Computed values

crystal; system; functional; remark; result
amorphous In-Zn-O with In:Zn = 2:1; "O atom (bonded to 2 In and 1 Zn; to 2 In and 2 Zn without the defect; 3.45 Å from the defect) at two interstitial H from a split H2 (charge 0; as one H on metal and a hydroxyl; the metals nearest to either H are Zn at 1.7 Å, In at 2.1 Å, In at 2.6 Å, In at 2.8 Å and In at 2.9 Å)"; r²SCAN; "such values missed their lab check; a learned potential made the glass"; "C_Q (e²qQ/h) of ¹⁷O 3.90 MHz; EFG tensor asymmetry 0.18"
non-crystalline In–Ga–Zn oxide with [In]:[Ga]:[Zn] = 3:2:1; O atom (bonded to 2 In and 1 Ga at 1.83 to 2.20 Å), quenched structure 5, no defects; HSE06 on r²SCAN geometries; "such values missed their lab check; a learned potential made the glass"; C_Q (e²qQ/h) of ¹⁷O 5.37 MHz
amorphous Ga-Zn-O with Ga:Zn = 1:1; "O atom (bonded to 1 Ga and 3 Zn; 2.84 Å from the defect) at an O vacancy (charge +2; the missing O was bonded to 2 Ga and 1 Zn; nearest metals Zn at 2.0 Å, Ga at 2.2 Å, Ga at 2.9 Å, Zn at 3.3 Å and Ga at 3.5 Å)"; LAK on r²SCAN geometries; "such values missed their lab check; a learned potential made the glass"; C_Q (e²qQ/h) of ¹⁷O 1.68 MHz
amorphous Ga-Zn oxide (Ga:Zn = 2:1); O atom (bonded to 2 Ga and 1 Zn at 1.82 to 1.97 Å), defect-free, quenched sample 5; r²SCAN; "such values missed their lab check; a learned potential made the glass"; "C_Q (e²qQ/h) of ¹⁷O 3.80 MHz; EFG tensor asymmetry 0.77"
amorphous Ga-Zn-O with Ga:Zn = 1:2; "O atom (bonded to 3 Ga; 2.77 Å from the defect) at an O vacancy holding one H (charge +1; as H on metal; the missing O was bonded to 1 Ga and 3 Zn; nearest metals Ga at 1.8 Å, Zn at 2.3 Å, Zn at 2.4 Å, Zn at 2.5 Å and Zn at 3.6 Å)"; HSE06 on r²SCAN geometries; "such values missed their lab check; a learned potential made the glass"; C_Q (e²qQ/h) of ¹⁷O 6.10 MHz
amorphous In-Ga-Zn oxide (In:Ga:Zn = 5:1:6); "O atom (bonded to 1 In, 1 Ga and 1 Zn; 3.10 Å from the defect) at interstitial H (charge +1; as a hydroxyl; nearest metals Zn at 2.4 Å, Ga at 2.6 Å, Zn at 2.6 Å, Zn at 2.7 Å and In at 2.8 Å)"; LAK on r²SCAN geometries; "such values missed their lab check; a learned potential made the glass"; C_Q (e²qQ/h) of ¹⁷O 4.29 MHz
amorphous In-Ga-Zn oxide (In:Ga:Zn = 10:1:1); "O atom (bonded to 3 In and 1 Ga; 3.78 Å from the defect) at interstitial H (charge -1; as a hydroxyl; nearest metals Zn at 2.5 Å, In at 2.6 Å, In at 2.8 Å, In at 2.9 Å and In at 3.3 Å)"; HSE06 on r²SCAN geometries; "such values missed their lab check; a learned potential made the glass; it may ionize in a larger cell; metals trap two of the electrons, and in HSE06 such forms are almost never as stable as charge +1"; C_Q (e²qQ/h) of ¹⁷O -3.55 MHz
amorphous In-Ga-O with In:Ga = 1:2; "O atom (bonded to 1 In and 2 Ga; 2.51 Å from the defect) at interstitial H (charge -1; as H on metal; nearest metals Ga at 1.6 Å, Ga at 2.0 Å, Ga at 2.9 Å, Ga at 3.0 Å and In at 3.1 Å)"; HSE06 on r²SCAN geometries; "such values missed their lab check; a learned potential made the glass; usually not the lowest form at this charge"; C_Q (e²qQ/h) of ¹⁷O 5.52 MHz
amorphous In-Ga-O with In:Ga = 3:1; O atom (bonded to 4 In at 2.11 to 2.22 Å), quenched structure 7, no defects; HSE06 on r²SCAN geometries; "such values missed their lab check; a learned potential made the glass"; C_Q (e²qQ/h) of ¹⁷O 1.02 MHz
amorphous In-Zn-O with In:Zn = 1:1; "O atom (bonded to 3 In; 3.22 Å from the defect) at an O vacancy holding one H (charge +1; as H on metal; the missing O was bonded to 3 In and 1 Zn; nearest metals Zn at 1.8 Å, In at 2.2 Å, In at 2.3 Å, In at 2.8 Å and In at 2.9 Å)"; LAK on r²SCAN geometries; "such values missed their lab check; a learned potential made the glass"; C_Q (e²qQ/h) of ¹⁷O 4.05 MHz
non-crystalline In–Ga–Zn oxide with [In]:[Ga]:[Zn] = 2:3:1; "O atom (bonded to 3 In and 1 Zn; 2.97 Å from the defect) at an O vacancy (charge 0; the missing O was bonded to 1 In and 2 Ga; nearest metals Ga at 1.7 Å, Ga at 1.8 Å, In at 2.6 Å, In at 3.2 Å and Zn at 3.5 Å)"; r²SCAN; "such values missed their lab check; a learned potential made the glass"; "C_Q (e²qQ/h) of ¹⁷O 2.27 MHz; EFG tensor asymmetry 0.44"
amorphous In-Ga-O with In:Ga = 2:1; "O atom (bonded to 2 In and 2 Ga; 3.44 Å from the defect) at an O vacancy (charge 0; the missing O was bonded to 2 In and 2 Ga; nearest metals In at 1.7 Å, Ga at 1.7 Å, In at 2.1 Å, Ga at 2.9 Å and Ga at 3.6 Å)"; LAK on r²SCAN geometries; "such values missed their lab check; a learned potential made the glass; includes a lasting rearrangement of the glass"; C_Q (e²qQ/h) of ¹⁷O -3.28 MHz